Calculated properties

compound & system & theory & remark & E$_{min}$ for He ions to deliver the threshold recoil [eV] & E$_{min}$ for Ne ions to deliver the threshold recoil [eV] & E$_{min}$ for Ar ions to deliver the threshold recoil [eV] & E$_{min}$ for Kr ions to deliver the threshold recoil [eV] & E$_{min}$ for Xe ions to deliver the threshold recoil [eV] & critical electron-beam energy for recoil ejection [keV] \\
\hline
copper (110) (clean starting surface, added nitrogen coverage 16.7 nm⁻²) & recoil ejection of N from the surface, momentum imparted along the outward normal to N lying 0.05 Å below the uppermost atom and held to the surface by 4 N-Cu bonds, 0.72 nm² surface cell at 0 K & r2SCAN molecular dynamics & this method missed its lab check on differences between elements' cohesive energies; from the kinematics of one elastic head-on hit from behind, so not a sputtering threshold & 8.66 & 6.19 & 7.79 & 12.2 & 17.2 & 36.9 \\
aluminum (100) (clean starting surface, added oxygen coverage 6.3 nm⁻²) & recoil ejection of O from the surface, outermost O atom with 3 O-Al bonds to the surface, recoil along the outward surface normal, 1.27 nm² cell, 0 K & r2SCAN molecular dynamics & this method missed its lab check on differences between elements' cohesive energies; from the kinematics of one elastic head-on hit from behind, so not a sputtering threshold & 16.5 & 10.7 & 13.0 & 19.7 & 27.3 & 72.1 \\
initially bare amorphous InGaZnO$_{4}$ surface modified by 0.9 added HBr per nm² & recoil ejection of Br from the surface, outermost Br atom with 2 Br-Zn bonds to the surface, recoil along the outward surface normal, 1.16 nm² cell, 0 K & r2SCAN molecular dynamics & not checked against measurements; the fragment may still share charge with the slab where its flight was stopped; not converged with the k-mesh; a learned potential made the glass; from the kinematics of one elastic head-on hit from behind, so not a sputtering threshold & 23.8 & 6.73 & 4.87 & 4.33 & 4.61 & 139 \\
surface of amorphous HfO$_{2}$, initially bare, where 0.8 O per nm² are each replaced by 2 Cl & recoil ejection of Hf from the surface, kick along the outward normal to Hf, 5 Hf-O and 1 Hf-Cl bonds to the surface, 1.50 Å below the highest atom, 1.19 nm² cell at 0 K & r2SCAN molecular dynamics & not checked against measurements; may be off, as the trajectory didn't conserve energy well; it passes close to another atom; a learned potential made the glass; from the kinematics of one elastic head-on hit from behind, so not a sputtering threshold & 217 & 51.0 & 31.2 & 21.4 & 19.1 & 834 \\